Calculated properties

[r2SCAN+rVV10] individual Rh adatom at the Ir(111) B-step with triangular microfacets (remark: this method missed its lab check on metal adatoms; the program warned about an electronic state): ΔE_ads at the bottom of the step, from the free atom (negative for exothermic adsorption) = -5.574 eV
[HSE06 on r2SCAN geometries] non-crystalline In–Ga–Zn oxide with [In]:[Ga]:[Zn] = 2:1:3, Zn atom (bonded to 5 O; 2.54 Å from the defect) at interstitial H (charge -1; as a hydroxyl; nearest metals Zn at 2.3 Å, Zn at 2.4 Å, Zn at 2.5 Å, Zn at 2.6 Å and In at 2.8 Å) (remark: such values missed their lab check; a learned potential made the glass; metals trap two of the electrons, and in HSE06 such forms are almost never as stable as charge +1; includes a lasting rearrangement of the glass): nuclear quadrupole coupling constant C_Q of ⁶⁷Zn = 26.2 MHz
[harmonic transition-state theory on RPBE//rev-vdW-DF2] reaction Pt(CH3)3(Cp)* → Pt(CH3)3* + (Cp)* on Si-terminated PtSi(011) (axes b < a < c) precovered with 3.8 CH3 per nm², supercell area of 1.58 nm² (remark: the barrier may be too high, as the path starts above the reactants' lowest state; the saddle has no imaginary mode on a rigid slab; may be too fast, as any rise to the separated fragments isn't counted; further bonds break past the saddle): log10(reaction probability per collision from the gas) at 300 °C, site blocking by the layer ignored = -21.6
[RPBE] adsorbed Ir monomer on compressively strained Ag(111) (1.5%, biaxial) (remark: the same calculation in r2SCAN+rVV10 missed its lab check on metal adatoms; functionals disagree on its spin): adsorption energy relative to the free atom (negative = bound) = -2.590 eV